First-principles data

Task: estimate the r²SCAN+rVV10 result for Pd₃S in Cmcm, no. 63.
Answer: highest plasma frequency of any direction 3.54 eV and difference between the highest and the lowest plasma frequency 1.52 eV

Task: estimate the Boltzmann equation in PET-MAD, on a structure that the potential relaxed and DFT didn't result for AlScO₃ in R3c, no. 161 (temperature: 300).
Answer: mean lattice thermal conductivity at 300 K by the Boltzmann equation in a learned potential 13.84 W/(m K), lattice thermal conductivity in its best direction at 300 K by the Boltzmann equation in a learned potential 14.32 W/(m K), lattice thermal conductivity in its worst direction at 300 K by the Boltzmann equation in a learned potential 12.89 W/(m K), ratio of the best direction's lattice thermal conductivity to the worst's at 300 K by the Boltzmann equation in a learned potential 1.11, mean lattice thermal conductivity with one isotope of each element at 300 K by the Boltzmann equation in a learned potential 13.85 W/(m K) and mean width of the phonons, as a share of their frequency, at 300 K by the Boltzmann equation in a learned potential 1.4 %

Task: estimate the r²SCAN+rVV10 with independent particles and HSE06's gap, where absorption reaches 1 per μm result for Ba₂S₃ in Ibam, no. 72.
Answer: photon energy at which absorption reaches 1 per μm 3.27 eV

Q: What does r²SCAN+rVV10 give for B₂SO₆ in C2, no. 5?
A: The net moment is 0.00 μB per atom.

Task: estimate the r²SCAN result for ZnSrPF in P4/nmm, no. 129.
Answer: static permittivity 15.1

Task: estimate the r²SCAN+rVV10 result for Li4SrN2 in I41/amd.
Answer: density-of-states mass of the electrons 0.30 mₑ, electron mass in the lightest direction 0.26 mₑ, electron mass in the heaviest direction 0.34 mₑ, electrons' distance to the next band at their edge 1.66 eV, density-of-states mass of the holes 7.30 mₑ and hole mass in the lightest direction 3.14 mₑ

Task: estimate the PBEsol result for PdSbPo in R3, no. 146.
Answer: density 9.90 g/cm³ and states at Fermi level 0.44 per eV per atom

Task: estimate the r²SCAN+rVV10 result for MgNaP in P4/nmm, no. 129.
Answer: net moment 0.00 μB per atom

Task: estimate the PBEsol result for LiBCl₄ in I4̄, no. 82.
Answer: energy of formation -1.29 eV per atom

Q: What does HSE06 give for CeCs₂Br₆ in P3̄m1, no. 164?
A: The calculated band gap is 2.51 eV.

Task: estimate the r²SCAN+rVV10 with independent particles and r²SCAN+rVV10's gap result for AgRb₂As in Cmcm, no. 63.
Answer: electronic permittivity by independent particles 6.97 and spread of the onset of absorption between polarisations 0.32 eV

Task: estimate the DD-r²SCANH with spin-orbit coupling result for AlOI in Pmmn, no. 59.
Answer: excess of the least direct gap over the band gap by DD-r2SCANH 0.00 eV

Q: What does r²SCAN give for GaKH₂ in Cmcm, no. 63?
A: The energy of formation is -0.31 eV per atom.

Task: estimate the PBEsol result for Ta₂Sc₃N₆ in C2/m, no. 12.
Answer: energy of formation -1.65 eV per atom

Q: What does r²SCAN give for tetragonal ReTlO₄?
A: The density-of-states mass of the electrons is 4.68 mₑ, the electron mass in the lightest direction is 1.00 mₑ, the electron mass in the heaviest direction is 12.03 mₑ, the electrons' distance to the next band at their edge is 0.53 eV, the density-of-states mass of the holes is 4.79 mₑ and the hole mass in the lightest direction is 1.35 mₑ.

Q: What does r²SCAN+rVV10 give for AlZn₂AsSe₂ in P3m1, no. 156?
A: The volume is 22.5 Å³ per atom.

Task: estimate the r²SCAN+rVV10 result for VNb₃Y₄O₁₆ in P4̄, no. 81.
Answer: density 5.37 g/cm³ and cohesive energy 7.14 eV/atom

Q: What does r²SCAN give for BiNaF₆ in Fm3̄m, no. 225?
A: The density is 3.69 g/cm³ and the cohesive energy is 3.41 eV/atom.

Task: estimate the HSE06 result for LuCsS₂ in P6₃/mmc, no. 194.
Answer: calculated least direct gap 3.89 eV

Q: What does r²SCAN give for inverse spinel SnZn₂O₄ in Imma, no. 74?
A: The density-of-states mass of the electrons is 0.25 mₑ, the electron mass in the lightest direction is 0.25 mₑ, the electron mass in the heaviest direction is 0.25 mₑ, the electrons' distance to the next band at their edge is 3.39 eV, the density-of-states mass of the holes is 6.26 mₑ and the hole mass in the lightest direction is 0.79 mₑ.
Measurements on SnZn2O4 (Fd-3m) find an electron mass of 0.23 m_e.

Task: estimate the rev-vdW-DF2 result for MgTl₂Cl₂ in R3̄m, no. 166.
Answer: volume 27.8 Å³ per atom

Q: What does PBE give for IrMoB in P6̄2m, no. 189?
A: The energy of formation is -0.21 eV per atom.

Task: estimate the G0W0 with spin-orbit coupling result for I₂O₅ in P2₁/c, no. 14.
Answer: calculated band gap 4.36 eV

Q: What does r²SCAN+rVV10 give for Ca₂NiCN₃ in Pmmm, no. 47?
A: The density is 3.33 g/cm³, the cohesive energy is 5.33 eV/atom and the states at Fermi level is 0.19 per eV per atom.

Q: What does r²SCAN give for Sc2Zr4Ru3Pd3 in P-3m1?
A: The energy of formation is -0.69 eV per atom.

Q: What does r²SCAN give for LiCl in Pnma?
A: The net moment is 0.00 μB per atom.

Task: estimate the r²SCAN+rVV10 result for NaSbTe₂ in I4₁/amd, no. 141.
Answer: volume 30.3 Å³ per atom

Q: What does rev-vdW-DF2 give for BeLi₂F₄ in I4̄2m, no. 121?
A: The calculated band gap is 7.81 eV.

Q: What does PBEsol give for Rh₆CeSi₄ in P6̄m2, no. 187?
A: The net moment is 0.00 μB per atom.

Task: estimate the PBEsol, harmonic result for SrMgBiH in P-3m1 (element: Sr).
Answer: root-mean-square displacement of Sr along one axis at 298 K by PBEsol 0.164 Å

Q: What does r²SCAN give for SrPdH3 in Pm-3m?
A: The density is 5.85 g/cm³, the energy above competing phases is -52 meV/atom, the cohesive energy is 3.16 eV/atom and the states at Fermi level is 0.13 per eV per atom.

Task: estimate the r²SCAN+rVV10 result for InNi₄Sc in F4̄3m, no. 216.
Answer: density 8.30 g/cm³, energy above competing phases -60 meV/atom, cohesive energy 4.82 eV/atom and states at Fermi level 0.73 per eV per atom